rev-vdW-DF2 predicts that Ti_Si in NiSi2(111) (Si termination, depth 3.0 Å) has a Ti z-coordinate relative to the top atoms of the clean slab (positive towards vacuum) of -2.95 Å, an off-site displacement of Ti of 0.09 Å, a nearest-neighbor Ti–Ni distance of 2.34 Å, a nearest-neighbor Ti–Si distance of 2.69 Å, an AIM atomic charge q_Ti of 1.26 e and a max. host atom displacement of 0.12 Å. rev-vdW-DF2 gives one titanium atom incorporated on the iridium sublattice of IrAl at 0.3 Å below the Al/Ir-terminated (110) face a Ti z-coordinate relative to the top atoms of the clean slab (positive towards vacuum) of -0.11 Å, an off-site displacement of Ti of 0.14 Å, a nearest-neighbor Ti–Ir distance of 2.65 Å, a nearest-neighbor Ti–Al distance of 2.73 Å, an AIM atomic charge q_Ti of 1.18 e and a max. host atom displacement of 0.37 Å. rev-vdW-DF2 gives Ti_Sc in ScSi(010) (Sc termination, depth 2.6 Å) (axes c < a < b) a Ti z-coordinate relative to the top atoms of the clean slab (positive towards vacuum) of -2.58 Å, an off-site displacement of Ti of 0.05 Å, a nearest-neighbor Ti–Si distance of 2.69 Å, a nearest-neighbor Ti–Sc distance of 3.13 Å, an AIM atomic charge q_Ti of 1.07 e and a max. host atom displacement of 0.08 Å. rev-vdW-DF2 predicts that Ti-doped Rh(100) (one substitutional dopant, site 1.8 Å below the surface) has a Ti z-coordinate relative to the top atoms of the clean slab (positive towards vacuum) of -1.76 Å, an off-site displacement of Ti of 0.07 Å, a nearest-neighbor Ti–Rh distance of 2.58 Å, an AIM atomic charge q_Ti of 1.40 e and a max. host atom displacement of 0.02 Å.